Relaxed structures from a DFT study of a Si vacancy near the interface of nitrided SiO2 on the polar faces of 4H-SiC

They can include metastable forms and reference structures, such as a clean host or a free molecule. Learned potentials proposed many of the starting structures, and made any amorphous part.

A periodic cell (C83H3N13O62Si121, charge +1, net moment 1 μB), relaxed in r2SCAN:
282
Lattice="11.0972 0 0 -0.4268 11.089 0 -0.4669 -0.38 26.8402" pbc="T T T"
C 8.002 0.706 0.553
C 2.044 2.063 0.727
C 3.298 7.292 0.709
C 0.221 7.949 0.7
C 10.148 2.943 0.812
C 6.357 6.519 0.762
N 5.021 1.383 0.94
C 1.232 5.06 0.883
N 8.393 8.793 0.902
N 5.418 9.574 0.883
N 10.563 10.974 0.918
N 7.115 3.613 0.99
N 4.211 4.288 0.991
N 9.267 5.827 1.023
N 2.465 10.253 0.961
Si 9.745 1.139 1.314
Si 5.041 7.857 1.283
Si 2.005 8.555 1.345
Si 10.065 9.292 1.309
Si 7.12 10.014 1.259
Si 1.595 0.329 1.372
Si 6.7 1.906 1.356
Si 3.773 2.592 1.367
Si 0.783 3.334 1.438
Si 8.799 4.139 1.442
Si 5.861 4.782 1.444
Si 2.959 5.516 1.441
Si 8.066 7.081 1.409
Si 4.152 10.764 1.372
Si -0.142 6.25 1.48
C 9.7 1.135 3.223
C 5.007 7.778 3.205
C 10.146 9.243 3.231
C 7.143 10.032 3.194
C 1.597 0.386 3.272
C 6.727 1.861 3.254
C 3.732 2.596 3.276
C 0.77 3.333 3.316
C 8.857 4.091 3.315
C 5.876 4.833 3.316
C 2.897 5.562 3.319
C -0.102 6.284 3.338
C 7.998 7.062 3.288
C 2.003 8.504 3.25
C 4.153 10.742 3.27
Si 6.293 0.143 3.882
Si 3.301 0.883 3.906
Si 0.313 1.605 3.896
Si 8.427 2.356 3.892
Si 5.446 3.095 3.896
Si 2.475 3.824 3.931
Si 10.575 4.556 3.947
Si 7.582 5.334 3.924
Si 4.601 6.069 3.909
Si 1.605 6.792 3.921
Si 9.709 7.54 3.916
Si 6.715 8.301 3.862
Si 3.723 9.01 3.87
Si 0.739 9.752 3.899
Si 8.852 10.488 3.852
C 6.287 0.143 5.786
C 3.303 0.896 5.838
C 0.305 1.604 5.786
C 8.432 2.353 5.785
C 5.464 3.105 5.803
C 10.59 4.549 5.842
C 7.588 5.329 5.806
C 4.597 6.069 5.8
C 1.604 6.798 5.814
C 9.712 7.535 5.806
C 6.707 8.283 5.774
C 3.721 9.012 5.78
C 0.745 9.767 5.816
C 8.845 10.477 5.761
C 2.476 3.824 5.854
Si 9.694 1.104 6.396
Si 6.737 1.86 6.404
Si 3.782 2.613 6.402
Si 8.858 4.082 6.412
Si 5.883 4.844 6.409
Si 2.892 5.574 6.416
Si -0.106 6.295 6.425
Si 7.998 7.055 6.419
Si 5.006 7.793 6.415
Si 2.017 8.528 6.433
Si 10.129 9.261 6.421
Si 7.137 9.998 6.404
Si 4.154 10.733 6.408
Si 1.581 0.416 6.455
Si 0.764 3.289 6.463
C 9.666 1.091 8.275
C 6.716 1.882 8.29
C 8.848 4.086 8.281
C 5.878 4.834 8.295
C 2.887 5.538 8.29
C -0.105 6.267 8.299
C 7.992 7.046 8.313
C 4.987 7.792 8.308
C 2 8.548 8.329
C 10.122 9.252 8.312
C 7.117 9.995 8.3
C 4.117 10.771 8.299
C 1.552 0.531 8.368
C 0.813 3.162 8.369
Si 7.976 0.621 8.938
Si 5.035 1.386 8.908
Si 10.084 2.806 8.882
Si 7.155 3.603 8.935
Si 4.201 4.378 8.936
Si 1.187 5.023 8.912
Si 9.279 5.8 8.939
Si 6.281 6.57 8.947
Si 8.409 8.773 8.945
Si 5.413 9.512 8.95
Si -0.146 -0.105 8.952
C 1.636 1.951 9.008
Si 3.286 7.298 8.965
Si 0.295 8.01 8.96
Si 2.401 10.304 8.971
C 1.939 2.064 10.53
C 10.049 2.832 10.722
C -0.15 -0.105 10.843
C 7.96 0.636 10.828
C 4.96 1.385 10.781
C 7.124 3.604 10.82
C 4.132 4.323 10.815
C 1.151 5.106 10.758
C 9.26 5.802 10.837
C 6.26 6.548 10.835
C 8.394 8.778 10.835
C 5.393 9.492 10.84
C 3.265 7.273 10.86
C 0.264 8.019 10.862
C 2.4 10.24 10.864
Si 0.696 3.332 11.123
Si 9.681 1.143 11.449
Si 6.679 1.885 11.429
Si 3.639 2.593 11.362
Si 8.848 4.067 11.444
Si 7.977 7.048 11.444
Si 4.115 10.73 11.448
Si 1.547 0.399 11.473
Si 5.857 4.823 11.472
Si 2.823 5.543 11.484
Si -0.134 6.279 11.494
Si 4.971 7.756 11.496
Si 1.966 8.5 11.489
Si 10.095 9.276 11.486
Si 7.1 10 11.46
C 0.728 3.303 12.848
C 9.7 1.167 13.341
C 6.654 1.885 13.291
C 3.647 2.599 13.291
C 7.981 7.056 13.305
C 7.089 10.009 13.342
C 4.118 10.719 13.331
C 8.884 4.047 13.356
C 5.883 4.831 13.377
C 2.814 5.497 13.415
C -0.14 6.247 13.441
C 4.952 7.726 13.411
C 1.952 8.485 13.367
C 10.091 9.308 13.389
C 1.567 0.417 13.463
Si 6.232 0.162 13.941
Si 0.338 1.831 13.89
Si 8.38 2.357 13.927
Si 2.196 3.727 13.864
Si -0.383 4.373 13.884
Si 7.647 5.329 13.929
Si 3.666 8.989 13.924
Si 3.307 0.889 13.973
Si 5.384 3.126 13.956
Si 9.66 7.579 13.966
Si 6.681 8.264 13.978
Si 8.782 10.55 13.955
Si 4.536 5.966 14.052
Si 1.554 6.731 14.084
Si 0.699 9.741 14.067
C 0.725 3.294 15.173
O 7.942 5.45 15.54
H 6.689 8.258 15.458
O 3.473 8.961 15.546
O 3.606 0.983 15.595
O 8.35 2.192 15.563
O 8.523 10.738 15.586
N 6.269 0.415 15.679
N 5.323 3.111 15.716
O 4.542 5.693 15.689
N 9.49 7.777 15.674
N 0.723 9.433 15.812
N 1.629 6.8 15.857
Si 7.89 0.753 16.2
Si 5.021 1.472 16.275
H 0.71 3.276 16.261
Si 2.125 8.446 16.295
Si 8.98 6.316 16.438
Si 4.995 4.502 16.725
O 10.358 5.445 16.69
Si -0.633 8.781 16.703
Si 0.608 6.257 17.18
O 6.12 5.168 17.698
O 0.027 7.687 17.718
O 7.884 0.866 17.776
O 3.906 3.938 17.828
O 8.219 6.764 17.76
O 2.588 8.428 17.819
O 9.756 9.696 17.83
O 4.88 1.524 17.889
Si 6.867 6.338 18.529
O 1.157 5.658 18.605
O 5.949 7.664 18.699
O 0.271 0.656 18.833
Si 3.982 2.595 18.752
O 2.5 1.997 18.961
Si 10.004 10.473 19.226
Si 7.606 0.378 19.285
O 6.014 10.333 19.329
Si 2.461 8.857 19.36
O 2.069 10.425 19.365
Si 1.715 0.744 19.57
Si 5.527 8.828 19.75
O 8.991 -0.249 19.787
O 7.43 5.793 19.935
Si 0.679 6.375 20.028
O 3.936 8.768 19.998
O 7.401 1.727 20.145
O 10.138 6.206 20.114
O 1.419 7.84 20.086
O 4.621 2.796 20.213
O -0.383 9.813 20.566
Si 8.802 5.509 20.752
O 8.926 3.882 20.865
O 1.422 0.864 21.174
O 6.218 8.443 21.152
Si 7.912 2.705 21.344
O 1.194 5.659 21.395
Si 5.123 2.614 21.738
Si 0.21 10.676 21.833
O 6.54 3.386 21.901
O 5.434 1.073 22.16
O 8.572 6.128 22.219
O 7.601 10.417 22.162
O 8.638 1.833 22.507
Si 6.607 9.201 22.509
O 3.982 3.123 22.75
O 10.528 0.054 22.778
O 1.262 9.908 22.804
Si 8.97 0.326 23.001
Si 1.3 5.781 22.999
O 5.319 9.81 23.266
Si 5.284 0.239 23.54
Si 7.734 6.604 23.494
O 2.364 6.911 23.454
O 7.341 8.157 23.457
O 1.83 4.369 23.554
O 6.399 5.702 23.674
O -0.088 6.135 23.741
O 3.724 0.221 23.884
Si 3.188 3.663 24.038
Si 2.038 10.354 24.162
O 8.626 0.012 24.573
O 4.596 7.318 24.728
O 6.144 0.875 24.785
O 4.2 4.681 24.788
Si 5.302 5.858 24.837
O 8.641 6.527 24.813
Si 2.996 7.52 24.801
O 2.568 9.053 24.941
O 1.514 0.127 25.141
O 2.66 2.536 25.078
Si 10.134 6.054 25.098
O -0.042 2.158 25.221
O 8.282 2.371 25.364
Si 7.608 0.87 25.509
O 10 4.473 25.479
Si 1.437 1.652 25.683
Si 9.749 2.914 25.828
O 2.525 6.702 26.137
O -0.284 7.146 26.134
O 6.142 5.848 26.217
H 0.808 4.688 26.632

A periodic cell (C83H3N13O62Si121, charge +1, net moment 1 μB), relaxed in r2SCAN:
282
Lattice="11.0972 0 0 -0.4268 11.089 0 -0.4669 -0.38 26.8402" pbc="T T T"
C 7.981 0.689 0.558
C 2.023 2.044 0.724
C 3.28 7.273 0.7
C 0.201 7.93 0.694
C 10.126 2.925 0.81
C 6.335 6.496 0.763
N 5 1.362 0.942
C 1.211 5.039 0.878
N 8.367 8.771 0.899
N 5.397 9.555 0.883
N 10.538 10.955 0.912
N 7.093 3.592 0.993
N 4.189 4.264 0.992
N 9.244 5.806 1.022
N 2.443 10.234 0.956
Si 9.724 1.122 1.316
Si 5.021 7.837 1.281
Si 1.987 8.534 1.336
Si 10.039 9.271 1.298
Si 7.097 9.996 1.259
Si 1.571 0.31 1.361
Si 6.677 1.888 1.365
Si 3.752 2.57 1.373
Si 0.76 3.312 1.436
Si 8.775 4.119 1.445
Si 2.941 5.498 1.432
Si 8.042 7.058 1.409
Si 4.131 10.745 1.371
Si 5.838 4.758 1.45
Si -0.164 6.228 1.474
C 9.681 1.119 3.234
C 4.988 7.758 3.204
C 1.986 8.48 3.239
C 10.118 9.219 3.22
C 7.121 10.015 3.194
C 1.57 0.359 3.263
C 6.7 1.844 3.264
C 3.703 2.571 3.281
C 0.745 3.311 3.312
C 8.832 4.07 3.319
C 5.85 4.807 3.322
C 2.88 5.548 3.303
C -0.123 6.262 3.331
C 7.973 7.038 3.287
C 4.13 10.722 3.27
Si 8.829 10.47 3.849
Si 6.269 0.127 3.886
Si 3.27 0.855 3.905
Si 0.3 1.585 3.895
Si 8.399 2.338 3.902
Si 5.411 3.072 3.925
Si 2.451 3.816 3.923
Si 10.551 4.535 3.945
Si 7.554 5.309 3.933
Si 4.581 6.049 3.91
Si 1.586 6.767 3.909
Si 9.684 7.514 3.906
Si 6.694 8.282 3.861
Si 3.705 8.989 3.866
Si 0.713 9.718 3.866
C 6.263 0.128 5.79
C 3.26 0.86 5.841
C 0.305 1.586 5.824
C 8.403 2.335 5.798
C 5.4 3.075 5.831
C 2.449 3.832 5.804
C 10.569 4.531 5.84
C 7.559 5.302 5.816
C 4.582 6.055 5.8
C 1.585 6.773 5.8
C 9.684 7.508 5.794
C 6.693 8.271 5.774
C 3.705 8.993 5.777
C 0.714 9.704 5.784
C 8.83 10.465 5.759
Si 1.556 0.321 6.371
Si 9.677 1.096 6.393
Si 6.691 1.851 6.428
Si 8.842 4.064 6.42
Si 5.849 4.813 6.431
Si 2.881 5.561 6.418
Si -0.125 6.281 6.415
Si 7.973 7.031 6.419
Si 4.995 7.776 6.416
Si 2.007 8.486 6.41
Si 10.097 9.226 6.399
Si 7.118 9.988 6.403
Si 4.133 10.717 6.41
Si 3.68 2.6 6.468
Si 0.78 3.31 6.461
C 9.722 1.098 8.266
C 6.673 1.868 8.314
C 8.873 4.065 8.29
C 5.859 4.821 8.316
C 2.892 5.588 8.296
C -0.126 6.29 8.289
C 7.984 7.037 8.312
C 4.993 7.79 8.309
C 1.989 8.504 8.306
C 10.113 9.233 8.29
C 7.115 10.002 8.299
C 4.091 10.75 8.302
C 3.569 2.631 8.375
C 0.914 3.268 8.368
Si 7.976 0.632 8.941
Si 10.172 2.819 8.886
Si 7.147 3.592 8.944
Si 1.197 5.107 8.907
Si 9.276 5.796 8.939
Si 6.275 6.552 8.95
Si 8.396 8.768 8.942
Si 2.419 10.193 8.941
Si -0.557 10.934 8.907
Si 4.93 1.395 8.957
C 2.15 2.483 9.008
Si 4.146 4.359 8.966
Si 3.299 7.291 8.962
Si 0.284 7.999 8.951
Si 5.406 9.504 8.951
C 2.06 2.188 10.533
C 10.092 2.852 10.721
C -0.091 -0.076 10.793
C 7.992 0.649 10.828
C 4.987 1.39 10.834
C 7.142 3.614 10.832
C 1.173 5.147 10.758
C 9.276 5.815 10.836
C 6.281 6.569 10.841
C 8.419 8.798 10.828
C 5.413 9.507 10.842
C 2.414 10.26 10.823
C 4.161 4.373 10.861
C 3.282 7.3 10.861
C 0.279 8.034 10.85
Si 0.739 3.374 11.125
Si 1.603 0.462 11.409
Si 9.714 1.166 11.426
Si 6.701 1.893 11.443
Si 3.706 2.646 11.434
Si 8.868 4.079 11.442
Si 7.996 7.064 11.442
Si 5.876 4.848 11.488
Si 2.85 5.57 11.504
Si -0.119 6.297 11.495
Si 4.99 7.772 11.501
Si 1.978 8.515 11.481
Si 10.126 9.296 11.467
Si 7.122 10.016 11.457
Si 4.144 10.754 11.452
C 0.762 3.332 12.849
C 9.736 1.183 13.321
C 6.688 1.901 13.306
C 3.688 2.633 13.343
C 8.005 7.077 13.302
C 7.112 10.026 13.338
C 4.136 10.732 13.334
C 1.605 0.452 13.426
C 8.912 4.064 13.355
C 5.915 4.853 13.398
C 2.833 5.527 13.433
C -0.119 6.271 13.441
C 4.973 7.744 13.417
C 1.973 8.513 13.357
C 10.119 9.336 13.369
Si 6.256 0.178 13.943
Si 0.37 1.855 13.875
Si 8.413 2.373 13.924
Si 2.223 3.756 13.883
Si -0.359 4.394 13.885
Si 7.675 5.349 13.932
Si 3.688 9.007 13.925
Si 8.807 10.571 13.942
Si 3.337 0.913 13.98
Si 5.426 3.147 13.985
Si 9.684 7.605 13.957
Si 6.705 8.282 13.978
Si 0.725 9.775 14.045
Si 4.56 5.983 14.066
Si 1.574 6.758 14.088
C 0.744 3.312 15.175
O 7.97 5.476 15.541
H 6.716 8.278 15.458
O 3.489 8.982 15.545
O 3.631 0.989 15.605
O 8.393 2.199 15.561
O 8.553 10.754 15.574
N 6.295 0.425 15.684
N 5.365 3.119 15.743
O 4.557 5.7 15.703
N 9.509 7.811 15.664
N 0.739 9.472 15.795
N 1.644 6.839 15.859
Si 7.919 0.765 16.198
Si 5.046 1.479 16.289
H 0.72 3.289 16.263
Si 2.136 8.485 16.294
Si 9.001 6.351 16.435
Si 5.019 4.512 16.74
O 10.378 5.48 16.688
Si -0.617 8.819 16.691
Si 0.624 6.296 17.18
O 6.147 5.184 17.702
O 0.041 7.728 17.712
O 7.909 0.876 17.775
O 3.93 3.948 17.842
O 8.238 6.797 17.757
O 2.59 8.48 17.819
O 9.769 9.733 17.818
O 4.891 1.526 17.902
Si 6.889 6.361 18.526
O 1.169 5.691 18.602
O 5.965 7.682 18.691
O 0.289 0.676 18.84
Si 4.001 2.604 18.765
O 2.515 2.019 18.989
Si 10.017 10.494 19.222
Si 7.622 0.392 19.284
O 6.03 10.347 19.33
Si 2.472 8.882 19.368
O 2.088 10.452 19.4
Si 1.725 0.766 19.593
Si 5.541 8.841 19.746
O 9.006 -0.232 19.793
O 7.448 5.812 19.931
Si 0.69 6.395 20.029
O 3.952 8.78 19.995
O 7.415 1.743 20.143
O 10.149 6.225 20.117
O 1.433 7.858 20.09
O 4.646 2.807 20.223
O -0.373 9.822 20.557
Si 8.814 5.524 20.753
O 8.936 3.896 20.87
O 6.23 8.445 21.146
O 1.41 0.88 21.193
Si 7.927 2.713 21.349
O 1.202 5.668 21.389
Si 5.139 2.613 21.748
Si 0.209 10.676 21.835
O 6.557 3.384 21.919
O 5.446 1.069 22.16
O 8.572 6.138 22.22
O 7.59 10.426 22.163
O 8.66 1.835 22.504
Si 6.604 9.202 22.508
O 10.523 0.029 22.787
O 3.991 3.11 22.758
O 1.264 9.901 22.796
Si 8.969 0.324 23.004
Si 1.3 5.777 22.994
O 5.307 9.801 23.258
Si 5.277 0.231 23.535
O 1.832 4.361 23.537
Si 7.727 6.608 23.492
O 2.359 6.909 23.451
O 7.338 8.161 23.459
O 6.392 5.705 23.671
O -0.091 6.118 23.737
O 3.716 0.222 23.871
Si 3.184 3.654 24.036
Si 2.036 10.349 24.155
O 8.617 0.008 24.575
O 4.591 7.311 24.735
O 6.13 0.859 24.788
O 4.192 4.675 24.787
Si 5.295 5.851 24.837
O 8.634 6.521 24.811
Si 2.992 7.516 24.798
O 2.57 9.052 24.936
O 1.507 0.12 25.133
O 2.643 2.532 25.076
Si 10.125 6.039 25.091
O -0.059 2.145 25.22
O 8.26 2.362 25.364
Si 7.593 0.858 25.512
O 9.982 4.459 25.474
Si 1.422 1.642 25.679
Si 9.729 2.901 25.825
O 2.51 6.694 26.127
O -0.294 7.127 26.129
O 6.131 5.829 26.22
H 0.784 4.66 26.628

A periodic cell (C83H3N13O62Si121, charge +1, net moment 1 μB), relaxed in r2SCAN:
282
Lattice="11.0972 0 0 -0.4268 11.089 0 -0.4669 -0.38 26.8402" pbc="T T T"
C 7.968 0.719 0.545
C 2.007 2.077 0.715
C 3.267 7.306 0.692
C 0.191 7.968 0.683
C 10.11 2.958 0.796
C 6.322 6.535 0.754
N 4.985 1.397 0.925
C 1.196 5.077 0.865
N 8.354 8.806 0.887
N 5.386 9.587 0.868
N 2.43 10.27 0.944
N 10.524 10.991 0.899
N 7.074 3.627 0.97
N 4.172 4.304 0.974
N 9.231 5.844 1.007
Si 9.71 1.155 1.306
Si 6.662 1.921 1.346
Si 5.008 7.873 1.276
Si 1.975 8.571 1.327
Si 10.027 9.309 1.289
Si 7.084 10.028 1.251
Si 1.557 0.345 1.359
Si 3.737 2.608 1.359
Si 0.744 3.351 1.422
Si 8.757 4.155 1.424
Si 5.821 4.797 1.431
Si 2.924 5.534 1.425
Si 8.03 7.096 1.4
Si 4.119 10.778 1.359
Si -0.177 6.27 1.461
C 9.663 1.155 3.215
C 6.689 1.877 3.242
C 4.973 7.794 3.198
C 1.974 8.518 3.229
C 10.105 9.261 3.208
C 7.108 10.05 3.186
C 1.557 0.4 3.252
C 3.691 2.612 3.26
C 0.725 3.355 3.293
C 8.809 4.108 3.296
C 5.834 4.849 3.301
C 2.861 5.584 3.296
C -0.139 6.31 3.316
C 7.96 7.078 3.277
C 4.121 10.755 3.251
Si 8.817 10.508 3.841
Si 6.255 0.161 3.875
Si 3.267 0.891 3.889
Si 0.279 1.626 3.881
Si 8.385 2.373 3.885
Si 5.405 3.11 3.893
Si 2.432 3.85 3.909
Si 10.525 4.583 3.911
Si 7.534 5.35 3.914
Si 4.562 6.084 3.901
Si 1.571 6.809 3.904
Si 9.669 7.561 3.898
Si 6.678 8.319 3.854
Si 3.69 9.028 3.86
Si 0.701 9.759 3.867
C 6.253 0.159 5.784
C 3.269 0.895 5.791
C 0.278 1.631 5.781
C 8.389 2.372 5.785
C 5.411 3.116 5.787
C 2.424 3.857 5.8
C 10.521 4.597 5.795
C 7.532 5.348 5.8
C 4.558 6.086 5.794
C 1.568 6.815 5.8
C 9.666 7.563 5.789
C 6.673 8.305 5.768
C 3.691 9.028 5.776
C 0.706 9.758 5.77
C 8.815 10.503 5.754
Si 1.564 0.406 6.395
Si 9.668 1.131 6.387
Si 6.681 1.88 6.412
Si 3.692 2.619 6.409
Si 0.718 3.354 6.395
Si 8.806 4.108 6.393
Si 5.827 4.845 6.416
Si 2.856 5.586 6.41
Si -0.15 6.332 6.396
Si 7.956 7.074 6.407
Si 4.974 7.807 6.411
Si 1.988 8.54 6.418
Si 10.097 9.284 6.405
Si 7.107 10.02 6.399
Si 4.12 10.752 6.413
C 1.522 0.226 8.24
C 0.567 3.506 8.242
C 9.662 1.122 8.277
C 6.688 1.879 8.312
C 3.874 2.678 8.252
C 8.783 4.12 8.272
C 5.826 4.854 8.313
C 2.862 5.594 8.299
C -0.161 6.356 8.28
C 7.959 7.071 8.307
C 4.977 7.801 8.311
C 1.992 8.535 8.326
C 10.091 9.285 8.308
C 7.107 10.012 8.301
C 4.126 10.745 8.321
Si -0.142 -0.076 8.949
Si 7.962 0.642 8.93
Si 10.031 2.851 8.851
Si 7.093 3.613 8.928
Si 1.151 5.161 8.877
Si 9.243 5.833 8.913
Si 6.255 6.572 8.939
Si 0.275 8.064 8.943
Si 8.391 8.793 8.935
Si 5.406 9.514 8.948
Si 4.972 1.372 8.958
Si 4.118 4.358 8.964
Si 3.278 7.308 8.952
Si 2.428 10.265 8.972
C 10.03 2.855 10.71
C 1.144 5.16 10.75
C 7.976 0.642 10.83
C 7.114 3.61 10.832
C 9.255 5.823 10.825
C 6.264 6.557 10.842
C 8.407 8.794 10.836
C -0.114 -0.082 10.856
C 4.979 1.372 10.855
C 4.133 4.34 10.874
C 3.273 7.287 10.862
C 0.272 8.046 10.862
C 5.408 9.495 10.857
C 2.424 10.246 10.886
Si 0.647 3.415 10.974
C 1.949 2.165 11.28
Si 9.694 1.145 11.427
Si 8.831 4.093 11.408
Si 7.974 7.068 11.43
Si 6.698 1.881 11.451
Si 3.741 2.615 11.529
Si 5.853 4.836 11.482
Si 2.845 5.561 11.482
Si -0.145 6.316 11.459
Si 4.98 7.762 11.498
Si 1.982 8.504 11.498
Si 10.109 9.295 11.481
Si 7.114 10.009 11.461
Si 4.141 10.733 11.49
Si 1.583 0.361 11.568
C 1.238 2.843 12.559
C 9.751 1.167 13.312
C 6.732 1.879 13.323
C 8.919 4.052 13.34
C 7.999 7.063 13.298
C 3.804 2.594 13.449
C 5.922 4.825 13.4
C 2.834 5.488 13.403
C -0.119 6.255 13.428
C 4.974 7.712 13.425
C 1.98 8.455 13.386
C 10.127 9.308 13.396
C 7.129 10.007 13.353
C 4.163 10.699 13.383
C 1.628 0.326 13.581
Si 0.409 1.752 13.787
Si 2.31 3.698 13.782
Si 8.445 2.341 13.929
Si 7.652 5.349 13.918
Si 6.285 0.156 13.971
Si 5.496 3.118 14.044
Si 10.606 4.516 13.951
Si 9.658 7.602 13.962
Si 6.7 8.267 13.983
Si 3.696 8.969 13.951
Si 8.825 10.55 13.952
Si 3.376 0.864 14.065
Si 4.563 5.948 14.062
Si 1.595 6.712 14.087
Si 0.736 9.693 14.12
C 0.697 3.349 14.873
O 7.955 5.436 15.529
H 6.719 8.251 15.464
O 8.452 2.196 15.568
O 3.492 8.923 15.573
O 8.599 10.748 15.587
N 6.349 0.413 15.711
O 3.686 0.963 15.687
O 4.545 5.649 15.696
N 9.496 7.762 15.671
N 5.458 3.1 15.799
N 1.651 6.754 15.861
N 0.742 9.373 15.857
H 0.595 3.388 15.956
Si 7.971 0.762 16.214
Si 5.111 1.464 16.339
Si 2.148 8.397 16.316
Si 8.996 6.296 16.425
O 10.391 5.397 16.578
Si -0.625 8.741 16.727
Si 5.03 4.488 16.756
Si 0.625 6.21 17.171
O 6.125 5.192 17.726
O -0.003 7.609 17.723
O 7.961 0.885 17.789
O 3.921 3.911 17.83
O 8.278 6.7 17.777
O 2.592 8.35 17.839
O 9.756 9.646 17.854
O 4.959 1.519 17.951
Si 6.899 6.349 18.544
O 1.136 5.601 18.602
O 6.018 7.703 18.669
O 0.301 0.609 18.811
Si 4.01 2.579 18.773
O 2.537 1.947 18.951
Si 10.018 10.448 19.235
Si 7.637 0.394 19.293
O 6.04 10.352 19.316
Si 2.486 8.815 19.372
O 2.09 10.38 19.365
Si 1.74 0.703 19.562
Si 5.564 8.843 19.735
O 9.015 -0.243 19.804
O 7.43 5.815 19.96
Si 0.678 6.341 20.031
O 3.974 8.745 19.98
O 7.416 1.74 20.149
O 10.138 6.203 20.119
O 1.44 7.796 20.088
O 4.615 2.829 20.236
O -0.37 9.784 20.569
Si 8.802 5.52 20.774
O 8.924 3.894 20.88
O 6.254 8.453 21.134
O 1.429 0.839 21.159
Si 7.915 2.712 21.361
O 1.186 5.623 21.395
Si 5.119 2.626 21.758
Si 0.211 10.661 21.834
O 6.543 3.387 21.918
O 5.421 1.077 22.15
O 8.573 6.149 22.233
O 7.587 10.438 22.167
O 8.651 1.842 22.514
Si 6.602 9.212 22.503
O 10.524 0.047 22.766
O 3.975 3.128 22.765
O 1.258 9.897 22.806
Si 8.97 0.332 23.01
Si 1.284 5.779 23.001
O 5.29 9.807 23.229
O 2.335 6.926 23.437
Si 5.266 0.235 23.526
Si 7.72 6.621 23.501
O 7.327 8.174 23.46
O 1.821 4.377 23.568
O 6.388 5.714 23.666
O -0.109 6.134 23.729
O 3.708 0.226 23.873
Si 3.177 3.668 24.052
Si 2.025 10.36 24.166
O 8.625 0.017 24.579
O 4.575 7.326 24.691
O 6.133 0.861 24.766
O 4.194 4.686 24.791
Si 5.286 5.872 24.828
O 8.624 6.547 24.818
Si 2.977 7.527 24.786
O 2.557 9.061 24.942
O 1.491 0.138 25.126
O 2.642 2.536 25.078
Si 10.116 6.062 25.091
O -0.069 2.168 25.205
O 8.253 2.377 25.345
Si 7.591 0.872 25.507
O 9.969 4.481 25.46
Si 1.408 1.661 25.677
Si 9.718 2.922 25.814
O 2.514 6.703 26.117
O -0.297 7.159 26.115
O 6.122 5.882 26.207
H 0.776 4.702 26.615
